## TiV2W in Immm, (100) biaxial strain, ε = -1%
GGA-PBEsol results
mean atomic volume: 14.3 A^3/atom

## PbNb6S16 in Amm2, at 1 gigapascals
r²SCAN+SOC results
computed energy band gap: 0.00 eV

## Pb3CdS4 in Imma
r²SCAN results
ρ_calc: 7.079 g/cm3
mean NN distance: 2.765 Å
a: 5.913 Å
length of lattice vector b: 5.916 Å
lattice parameter c: 23.13 Å

## LaCoBi2 in P4/nmm
MACE-MPA-0 (machine-learned potential) results
remark: without LO-TO splitting
highest-frequency Γ mode without LO–TO splitting: 148 cm^-1

## FePd3Ag in Cmcm
EAM (force field) results
mean atomic volume: 14.6 A^3/atom

## antifluorite potassium hexachlororhenate in Fm-3m, +3% axial strain in the [001] direction
PBEsol0 results
remark: not the ground state
largest local magnetic moment (spin contribution): 2.595 μ_B
experiment: unstrained K2ReCl6 (Fm-3m): ordered moment 2.6 μB (for Re, neutron diffraction)

## FePtCu2 in I-4m2
MACE-MPA-0 (machine-learned potential) results
formation energy per atom: -0.09 eV atom⁻¹

## C4H6N6S3 in C2/c
rVV10 results
formation energy per atom: 0.01 eV atom⁻¹

## BaSr3La2O6 in C2
vdW-DF-cx results
remark: doubtful: it includes the strain energy of another functional's geometry
formation energy per atom: -3.00 eV atom⁻¹

## CoCuSn in I4mm, at 8 gigapascals
LDA results
mean atomic volume: 12.9 A^3/atom

## CaSn2S3 in P-3m1
LDA results
bulk modulus B: 66 GPa

## Cs2TlCl5 in I4mm
HSE results
computed energy band gap: 3.62 eV